Simulation summary

Formula & Theory & Remark & Result \\
\hline
single Ir adatom at a B-type step on Ir(111) with Sb in every other edge site & transition-state theory on r2SCAN+rVV10 & this method missed its lab check on barriers; the search for paths was incomplete; the adatom is metastable, as it's lower once it enters or rearranges the surface; a saddle lies slightly off the traced path; the added element's arrangement is assumed & rate constant k(25 °C) per path for terrace hops 6.6e+06 s⁻¹; rate constant k(100 °C) per path for terrace hops 8.4e+07 s⁻¹; rate constant k(250 °C) per path for terrace hops 1.6e+09 s⁻¹; rate constant k(400 °C) per path for terrace hops 7.8e+09 s⁻¹ \\
single Rh adatom at a B-type step on Rh(111) with Cu in every other edge site & transition-state theory on PBEsol & the same calculation in r2SCAN+rVV10 missed its lab check on barriers; the adatom is metastable, as it's lower once it enters or rearranges the surface; the added element's arrangement is assumed & rate constant k(25 °C) per path for terrace hops 5.2e+08 s⁻¹; rate constant k(100 °C) per path for terrace hops 2.8e+09 s⁻¹; rate constant k(250 °C) per path for terrace hops 1.9e+10 s⁻¹; rate constant k(400 °C) per path for terrace hops 5.5e+10 s⁻¹ \\
single Cu atom adsorbed at an A-type, square-microfaceted step of Ru(0001) & transition-state theory on r2SCAN+rVV10 with PBEsol's prefactor & this method missed its lab check on barriers; the slab's magnetism may be an artefact; only a scale, as the barrier is under 3 kT & rate constant k(250 °C) per path for terrace hops 1.3e+11 s⁻¹; rate constant k(400 °C) per path for terrace hops 2.4e+11 s⁻¹ \\
lone molybdenum adatom at a close-packed step on Mo(110) whose edge has magnesium in every second site & transition-state theory on r2SCAN+rVV10 & this method missed its lab check on barriers; the adatom is metastable, as it's lower once it enters or rearranges the surface; the slab's magnetism may be an artefact; the added element's arrangement is assumed & rate constant k(25 °C) per path for terrace hops 79 s⁻¹; rate constant k(100 °C) per path for terrace hops 9600 s⁻¹; rate constant k(250 °C) per path for terrace hops 2.3e+06 s⁻¹; rate constant k(400 °C) per path for terrace hops 4.8e+07 s⁻¹ \\
lone copper adatom at a close-packed step on Cu(100) whose edge has tantalum in every second site & transition-state theory on RPBE with PBEsol's prefactor & the same calculation in r2SCAN+rVV10 missed its lab check on barriers; the added element's arrangement is assumed & rate constant k(25 °C) per path for terrace hops 1400 s⁻¹; rate constant k(100 °C) per path for terrace hops 110000 s⁻¹; rate constant k(250 °C) per path for terrace hops 1.6e+07 s⁻¹; rate constant k(400 °C) per path for terrace hops 2.5e+08 s⁻¹ \\
Co monomer at a B step, the kind with triangular microfacets, on Co(0001) & transition-state theory on r2SCAN+rVV10 with RPBE's prefactor & this method missed its lab check on barriers; only a scale, as the barrier is under 3 kT & rate constant k(25 °C) per path for terrace hops 6.6e+11 s⁻¹; rate constant k(100 °C) per path for terrace hops 8.7e+11 s⁻¹; rate constant k(250 °C) per path for terrace hops 1.2e+12 s⁻¹; rate constant k(400 °C) per path for terrace hops 1.4e+12 s⁻¹ \\
single Cu adatom at a close-packed step on vicinal Ag(100) & transition-state theory on r2SCAN+rVV10 & this method missed its lab check on barriers & rate constant k(25 °C) per path for terrace hops 16 s⁻¹; rate constant k(100 °C) per path for terrace hops 3000 s⁻¹; rate constant k(250 °C) per path for terrace hops 1.2e+06 s⁻¹; rate constant k(400 °C) per path for terrace hops 3.4e+07 s⁻¹ \\
single Al adatom at a B-type step on Al(111) with Si in every other edge site & transition-state theory on PBEsol with r2SCAN+rVV10's prefactor & the same calculation in r2SCAN+rVV10 missed its lab check on barriers; the added element's arrangement is assumed; only a scale, as the barrier is under 3 kT & rate constant k(250 °C) per path for terrace hops 4.2e+11 s⁻¹; rate constant k(400 °C) per path for terrace hops 6.9e+11 s⁻¹ \\
single Ir adatom at a close-packed step on vicinal W(110) & transition-state theory on PBEsol with r2SCAN+rVV10's prefactor & the same calculation in r2SCAN+rVV10 missed its lab check on barriers & rate constant k(25 °C) per path for terrace hops 2.1e-05 s⁻¹; rate constant k(100 °C) per path for terrace hops 0.046 s⁻¹; rate constant k(250 °C) per path for terrace hops 300 s⁻¹; rate constant k(400 °C) per path for terrace hops 39000 s⁻¹ \\